Simulation summary

GGA-PBEsol gives the Ag2Cu3(10-11) surface (space group R-3m, #166) (film thickness 9.4 Å) a density of states within about 0.2 eV of the Fermi level of 0.281 states/eV per atom.
r²SCAN gives TiV3 (space group Cmcm) a density of states within about 0.2 eV of the Fermi level of 1.543 states/eV per atom.
HSEsol gives the Cu6La2Sr(10-10) surface (space group P6/mmm, #191) (film thickness 12.8 Å) a density of states within about 0.2 eV of the Fermi level of 0.626 states/eV per atom.
r²SCAN+D3(BJ)+SOC predicts that the CuGaHf2(110) surface (space group Fm-3m, #225) (film thickness 9.2 Å) has a density of states within about 0.2 eV of the Fermi level of 0.822 states/eV per atom.
PBEsol+SOC gives a (100)-oriented film of BaNiO5Yb2 (around 7 Å in thickness) (remark: 4f moments left out) a density of states within about 0.2 eV of the Fermi level of 0.381 states/eV per atom, a largest spin moment on one atom of 0.947 μB and a largest orbital moment on one atom, in size of 0.076 μB.
HSE gives PdPt2Ta (space group Pmmn, #59) a density of states within about 0.2 eV of the Fermi level of 0.313 states/eV per atom.
TM gives the Au2CaSi2(100) surface (space group I4/mmm, #139) (film thickness 6.5 Å) (remark: doubtful) a density of states within about 0.2 eV of the Fermi level of 0.356 states/eV per atom.
AM05 gives the MgMnZn6(010) surface (space group Amm2, #38) (film thickness 12.4 Å) a density of states within about 0.2 eV of the Fermi level of 0.444 states/eV per atom, a spin polarisation near the Fermi level of -23.83 % and a largest spin moment on one atom of 2.918 μB.
HSE predicts that the GePtSc(001) surface (space group Pnma, #62) (film thickness 3.7 Å) has a density of states within about 0.2 eV of the Fermi level of 0.493 states/eV per atom.
HSE predicts that AsFe3 (space group P63/mmc, #194) has a density of states within about 0.2 eV of the Fermi level of 0.235 states/eV per atom, a spin polarisation near the Fermi level of -16.60 % and a largest spin moment on one atom of 2.881 μB.
rev-vdW-DF2 predicts that the (100) surface of Ta4AlGe (space group I422) (12.5 Å film) has a density of states within about 0.2 eV of the Fermi level of 0.728 states/eV per atom.
GGA-PBEsol gives the (100) surface of Pd3AuIn (space group Cmcm) (4.6 Å film) (remark: doubtful) a density of states within about 0.2 eV of the Fermi level of 0.845 states/eV per atom.
GGA-PBEsol gives the La2O3Y(10-10) surface (space group P-3m1, #164) (film thickness 12.1 Å) a density of states within about 0.2 eV of the Fermi level of 0.476 states/eV per atom.
r²SCAN gives the InPtRhSc(100) surface (space group I-4m2, #119) (film thickness 12.8 Å) a density of states within about 0.2 eV of the Fermi level of 0.413 states/eV per atom.
vdW-DF3-opt1 gives the (10-10) surface of La2Cu3Al (space group P63/mmc) (9.6 Å film) a density of states within about 0.2 eV of the Fermi level of 0.765 states/eV per atom.
GGA-PBEsol gives the Ag9Cu(101) surface (space group P4/m, #83) (film thickness 6.8 Å) (remark: doubtful: the k-mesh, or the interpolation on it, may be too coarse) a density of states within about 0.2 eV of the Fermi level of 0.261 states/eV per atom.
rev-vdW-DF2 gives the CuRuZn2(110) surface (space group Fm-3m, #225) (film thickness 4.2 Å) a density of states within about 0.2 eV of the Fermi level of 0.690 states/eV per atom.
HSE gives the GeIn4S3(100) surface (space group I4/mmm, #139) (film thickness 13.9 Å) a density of states within about 0.2 eV of the Fermi level of 0.216 states/eV per atom.
r²SCAN predicts that LaScZn2 (space group P4/mmm) has a density of states within about 0.2 eV of the Fermi level of 0.990 states/eV per atom and a mean Fermi velocity of 2.790 10⁵ m/s.
BEEF-vdW predicts that the Al4LaY5(110) surface (space group P4/mmm, #123) (film thickness 10.0 Å) (remark: doubtful) has a density of states within about 0.2 eV of the Fermi level of 0.867 states/eV per atom.
LDA gives the (100) surface of Ag8In3 (space group C2/m) (4.5 Å film) a density of states within about 0.2 eV of the Fermi level of 0.383 states/eV per atom.
GGA-PBEsol predicts that a (10-10)-oriented film of CaPbZn (thickness ~12 Å, Ga replacing the outermost Zn atoms) has a density of states within about 0.2 eV of the Fermi level of 0.569 states/eV per atom.
optPBE-vdW predicts that the HfN5Ti2V2(001) surface (space group I4/mmm, #139) (film thickness 10.6 Å) has a density of states within about 0.2 eV of the Fermi level of 0.654 states/eV per atom.
LDA gives IrScY (space group P-62m, #189) a density of states within about 0.2 eV of the Fermi level of 1.260 states/eV per atom.
r²SCAN+rVV10 predicts that MoNbS4 (space group Cm, #8) has a density of states within about 0.2 eV of the Fermi level of 0.461 states/eV per atom.
GGA-PBEsol gives W3Mo (space group P4/nmm) a density of states within about 0.2 eV of the Fermi level of 0.490 states/eV per atom.
GGA-PBEsol predicts that the (110) surface of Ru2NiCu (space group P4/mmm) (7.2 Å film) has a density of states within about 0.2 eV of the Fermi level of 1.692 states/eV per atom.
GGA-PBEsol gives Co2Ga5Hf (space group I4/mmm, #139) a density of states within about 0.2 eV of the Fermi level of 0.462 states/eV per atom, a spin polarisation near the Fermi level of 2.82 %, a shear modulus (Hill average) of 76.88 GPa, a Young's modulus (Hill average) of 194.2 GPa, an elastic constant C11 of 230.8 GPa and an elastic constant C12 of 82.85 GPa.
HSE gives the (110) surface of TiV2 (space group I4/mmm) (10.7 Å film) a density of states within about 0.2 eV of the Fermi level of 0.867 states/eV per atom.
HSE predicts that C4Ti2VW (space group R3m, #160) has a density of states within about 0.2 eV of the Fermi level of 0.329 states/eV per atom.
HSE predicts that Ga2Hf2Pt (space group C2/m, #12) has a density of states within about 0.2 eV of the Fermi level of 0.555 states/eV per atom.
HISS predicts that the Co4Zn(100) surface (space group I4/m, #87) (film thickness 8.3 Å) (remark: doubtful: the cells may be in different spin or electronic states, so their differences needn't come from the stated change) has a density of states within about 0.2 eV of the Fermi level of 0.159 states/eV per atom, a spin polarisation near the Fermi level of 14.48 % and a largest spin moment on one atom of 2.108 μB.